Computed values

[PET-OMat corrected by r2SCAN, by classical dynamics] trigonal sodium calcium erbium fluoride (NaCaErF₆) in P3, element: Na, temperature: 600, vacancies: 2: log Na-ion conductivity (or upper bound) at 600 K with 2% Na vacancies = -0.68 log₁₀ of S/cm, activation energy of sodium self-diffusion with 2% vacancies on the sodium sublattice from molecular dynamics with a DFT-corrected interatomic potential = -0.11 eV
[PET-MAD corrected by r2SCAN, by classical dynamics] monoclinic sodium barium actinium oxide (Na₃BaAcO₄) in Cm, element: Na, temperature: 600, vacancies: 2 (remark: an upper limit): log Na-ion conductivity (or upper bound) at 600 K with 2% Na vacancies = -1.27 log₁₀ of S/cm